First-principles data

Compound  Space group  System  Functional  Remark  Energy change of the overall reaction per etched atom [eV]
bulk LaCl3  P63/m  etch reaction LaCl3(s) + 2 NMe3(g) → LaCl3(NMe3)2(g)  ωB97M-V//r²SCAN+rVV10  only r2SCAN+rVV10 has a lab check's verdict  1.02